Formula	Symmetry	Method	Remark	Volume per atom [Å³ per atom]
orthorhombic CsLiO6Ta2	Pmm2	SevenNet-0+D3(BJ) (machine-learned potential)	doubtful: it relaxed to a cell whose proportions differ from the given one's by over 8%	16.4
orthorhombic BaCaO6Ti2	Amm2	TPSS	-	12.3